DFT results

r2SCAN+rVV10 gives a Sn atom occupying a Mg lattice site (SnMg) in cubic Ba3 Mg1 O1 (Pm3̄m, #221) (1-in-8 replacement) a N(E) within ~0.4 eV of E_F of 0.814 states/eV per atom.
HSE06 gives a neutral vacancy on the Te sublattice (VTe) in rhombohedral P1 Te1 Y2 (R3̄m, #166) (28-atom supercell) a N(E) within ~0.4 eV of E_F of 0.337 states/eV per atom.
MS0 predicts that tetragonal Cu1 Mo2 Ti3 (P4/mmm, #123) has a N(E) within ~0.4 eV of E_F of 1.085 states/eV per atom.
r2SCAN+rVV10 gives a vanadium atom occupying a Ti lattice site in monoclinic Hf1 Se3 Te1 Ti1 (P2₁/m, #11) (1-in-4 replacement) (remark: doubtful: the average over energy may be far from the value at the Fermi level itself, and can even change the other way) a N(E) within ~0.4 eV of E_F of 0.264 states/eV per atom.